Simulation summary

According to r2SCAN+rVV10, an α-In₂Se₃-structured In₂S₃ single layer (at -1% biaxial strain, relaxed from a polar start, fourfold metal below and sixfold above) (remark: not checked against measurements; another form is lower than the polar one) has a valence band maximum relative to the vacuum above (at 0.22 of the way from Γ to M) of -7.360 eV and a conduction band minimum relative to the vacuum above (at Γ) of -5.710 eV.

According to r2SCAN meta-GGA, the Hᵢ-C_Si complex in alpha-quartz SiO₂ (charge -1) (remark: such values missed their lab check) has an initial-state O 1s binding-energy shift from the perfect crystal (mean over 2 atoms 1.7 Å from the defect's centre, the lower in value of 2 sorts there) of -0.66 eV, an initial-state O 1s binding-energy shift from the perfect crystal (one atom 1.7 Å from the defect's centre, the higher in value of 2 sorts there) of -0.55 eV, an initial-state O 1s binding-energy shift from the perfect crystal (one atom 2.2 Å from the defect's centre) of -3.98 eV, an initial-state Si 2p binding-energy shift from the perfect crystal (one atom 2.8 Å from the defect's centre) of -0.57 eV, an initial-state Si 2p binding-energy shift from the perfect crystal (mean over 2 atoms 3.0 Å from the defect's centre) of -0.63 eV and an initial-state Si 2p binding-energy shift from the perfect crystal (one atom 3.1 Å from the defect's centre) of -2.38 eV.

According to HSE06 on r2SCAN geometries, the coherent twin boundary on (111) in Si [Fd3̄m, no. 227] (under 2% tensile biaxial strain in the plane) (remark: not checked against measurements) has a fault energy of 31.9 mJ/m².

According to r2SCAN+rVV10, wurtzite-structure GaN with 16.7% of its cation sites occupied by B ((0001) film at -1% biaxial strain, one quasi-random Ga40B8N48 cell, uniform polarization reversal through the layered hexagonal structure) (remark: this method missed its lab check; real films switch at far lower fields) has an intrinsic coercive field from the path's steepest slope (forward) of 40.9 MV/cm and an intrinsic coercive field from the path's steepest slope (backward) of 38.8 MV/cm.